formula & symmetry & case & method & remark & result \\
\hline
TaRh$_2$Ga & P4/mmm, no. 123 & - & r2SCAN & - & density of states within about 0.4 eV of the Fermi energy 0.453 states/eV per atom \\
Ti$_7$Sn$_4$ & C2/m, no. 12 & Cd on the Sn site ($\mathrm{Cd_{Sn}}$) (10-fold site), 1 out of 12 & PBEsol & - & density of states within about 0.4 eV of the Fermi energy 1.044 states/eV per atom \\
Mn$_7$Fe & Fm$\bar{3}$m, no. 225 & neutral Mn vacancy ($\mathrm{V_{Mn}}$) (next to 2 Fe and 10 Mn), 32-atom simulation cell & r2SCAN & - & density of states within about 0.4 eV of the Fermi energy 0.806 states/eV per atom; spin polarization around the Fermi energy -58.19 %; maximum local spin moment 3.910 μB \\
NbPd$_2$ & Immm, no. 71 & vanadium on the Nb site, 1 out of 9 & PBEsol & - & density of states within about 0.4 eV of the Fermi energy 0.654 states/eV per atom \\
Ni$_5$O$_8$ & R$\bar{3}$m, no. 166 & neutral interstitial Cu atom ($\mathrm{Cu_{i}}$), 26-atom simulation cell & r2SCAN & doubtful & density of states within about 0.4 eV of the Fermi energy 0.208 states/eV per atom; spin polarization around the Fermi energy 81.22 %; net spin magnetic moment per cell 9 μB; maximum local spin moment 1.646 μB \\
Chevrel phase CaMo$_6$Se$_8$ & - & P on the Se site ($\mathrm{P_{Se}}$) (next to 1 Ca and 3 Mo), 1 out of 16 & N12 & - & density of states within about 0.4 eV of the Fermi energy 0.474 states/eV per atom \\
A15 niobium-tin & - & Pd on the Sn site ($\mathrm{Pd_{Sn}}$), 1 out of 8 & HSE06 & - & density of states within about 0.4 eV of the Fermi energy 0.855 states/eV per atom \\
VW$_2$Si$_6$ & C222, no. 21 & neutral vanadium vacancy ($\mathrm{Vac_{V}}$), 36-atom simulation cell & HSE06 & - & density of states within about 0.4 eV of the Fermi energy 0.233 states/eV per atom \\
ordered HfSe$_{1.5}$Te$_{0.5}$ & P3m1, no. 156 & Sb on the Te site ($\mathrm{Sb_{Te}}$) (site 1 of 2), 1 out of 8 & HSE06+D3(BJ) & - & density of states within about 0.4 eV of the Fermi energy 0.099 states/eV per atom \\
YTi2Rh2 & I4/mmm & neutral Rh vacancy, 25-atom cell & PBEsol & - & density of states within about 0.4 eV of the Fermi energy 1.065 states/eV per atom \\
ordered IrGa$_{0.2}$Al$_{0.8}$ & P4/mmm, no. 123 & neutral Al vacancy ($\mathrm{V_{Al}}$) (site 2 of 2), 40-atom simulation cell & PBEsol & - & density of states within about 0.4 eV of the Fermi energy 0.169 states/eV per atom \\
SnGe4Si & Pm & neutral Si-on-Ge antisite (site 2 of 8), 24-atom cell & r2SCAN & - & density of states within about 0.4 eV of the Fermi energy 0.041 states/eV per atom \\
Cu$_4$In$_2$SnSb & Pm, no. 6 & - & LDA & - & density of states within about 0.4 eV of the Fermi energy 0.333 states/eV per atom \\
Mg$_2$Pt$_9$Ni & P4/mmm, no. 123 & - & PBEsol & - & density of states within about 0.4 eV of the Fermi energy 0.976 states/eV per atom \\
Hf$_4$MnRh$_3$ & P4/mmm, no. 123 & - & PBEsol & - & density of states within about 0.4 eV of the Fermi energy 0.712 states/eV per atom \\
V$_5$Mn$_6$Ga & C2/m, no. 12 & Ta on the vanadium site ($\mathrm{Ta_{V}}$) (site 2 of 3), 1 out of 10 & r2SCAN & doubtful & density of states within about 0.4 eV of the Fermi energy 0.560 states/eV per atom; spin polarization around the Fermi energy 4.69 %; net spin magnetic moment per cell 9.52 μB; maximum local spin moment 2.886 μB \\